| compound | space group | system | functional | calculated energy band gap [eV] |
|---|---|---|---|---|
| Ag2Cu5 | I4/mmm | - | AM05 | 0.00 |
| ZrFe5 | F-43m | at 5 GPa | HSE | 0.00 |
| CsNbS2 | P-6m2 | - | MGGAC | 0.47 |
| Ba2Ta2O7 | Imma | +1.2% shear strain between [001] and [010] | HSE | 4.54 |